Computed values

r2SCAN gives Ti2TaP2 (P4/mbm) a states at the Fermi level of 0.56 per eV per atom.

r2SCAN predicts that SnAu2Rb2 (C2/c, monoclinic) has a states at the Fermi level of 0.22 per eV per atom.

r2SCAN predicts that TaYSi (I4/mmm, tetragonal) has a states at the Fermi level of 0.57 per eV per atom.

r2SCAN gives Ag3IrCl6F2 (C2/m) a states at the Fermi level of 0.52 per eV per atom.

r²SCAN+rVV10 predicts that CuNb2Te4 (P3m1) has a states at the Fermi level of 0.48 per eV per atom.

r2SCAN gives InZn7Y2 (P-4m2, tetragonal) a states at the Fermi level of 0.46 per eV per atom.

r²SCAN+rVV10 gives Np2Rb3CsTe6 (C2/m, monoclinic) a states at the Fermi level of 0.19 per eV per atom.

r2SCAN predicts that HfPd2Ge (Cmcm, orthorhombic) has a states at the Fermi level of 0.57 per eV per atom.

r2SCAN gives Ga3RuTm (Pm-3m, cubic) a states at the Fermi level of 0.30 per eV per atom.

r2SCAN predicts that RhRu2YB (P4/mmm, tetragonal) has a states at the Fermi level of 0.56 per eV per atom.

r2SCAN gives PtSbP (P21/c, monoclinic) a states at the Fermi level of 0.080 per eV per atom.

r²SCAN+rVV10 predicts that AmAgBaS3 (C2/m, monoclinic) has a states at the Fermi level of 0.36 per eV per atom.

r2SCAN gives Cu2O2F (C2/c, monoclinic) a states at the Fermi level of 0.14 per eV per atom.

r2SCAN predicts that PdRhScSb (F-43m, cubic) has a states at the Fermi level of 0.51 per eV per atom.

r2SCAN predicts that PtRhTa2 (P4/mmm, tetragonal) has a states at the Fermi level of 0.62 per eV per atom.

r2SCAN predicts that Ga9Pd3Mg2 (C2/c, monoclinic) has a states at the Fermi level of 0.29 per eV per atom.

r2SCAN gives CoNi3Cu2 (P-3m1) a states at the Fermi level of 0.95 per eV per atom.

r2SCAN gives Sc3Au2 (P4/mbm) a states at the Fermi level of 0.90 per eV per atom.

r²SCAN+U gives RuFe2Ba3O9 (P-3m1, trigonal) a states at the Fermi level of 0.44 per eV per atom.

r2SCAN predicts that BaLi4 (P63/mmc, hexagonal) has a states at the Fermi level of 0.62 per eV per atom.

r2SCAN gives AlVIr2 (P4/mmm, tetragonal) a states at the Fermi level of 0.39 per eV per atom.

r2SCAN gives weberite-type Ag2Te2O7 a states at the Fermi level of 0.093 per eV per atom.

r2SCAN predicts that Al5PtRhSr (Imm2, orthorhombic) has a states at the Fermi level of 0.40 per eV per atom.

r2SCAN predicts that Sn7Ni2Ba3 (Cmmm, orthorhombic) has a states at the Fermi level of 0.61 per eV per atom.

r2SCAN gives SrZn6Ga2 (P4/mmm) a states at the Fermi level of 0.26 per eV per atom.

r2SCAN predicts that Zn8La2Ca (Immm, orthorhombic) has a states at the Fermi level of 0.59 per eV per atom.

r2SCAN predicts that ZnIr2W (P4/mmm, tetragonal) has a states at the Fermi level of 0.42 per eV per atom.

r²SCAN+rVV10 predicts that U3In2Se6 (C2/m, monoclinic) has a states at the Fermi level of 0.44 per eV per atom.

r2SCAN gives BaAg5Sn2 (Immm) a states at the Fermi level of 0.35 per eV per atom.

r²SCAN+rVV10 gives NpPaCs2Se6 (Fm-3m, cubic) a states at the Fermi level of 0.63 per eV per atom.

r2SCAN gives Fe10Er9Ge10 (Immm, orthorhombic) a states at the Fermi level of 0.49 per eV per atom.

r2SCAN predicts that NbNi2Rh6 (C2/m) has a states at the Fermi level of 1.12 per eV per atom.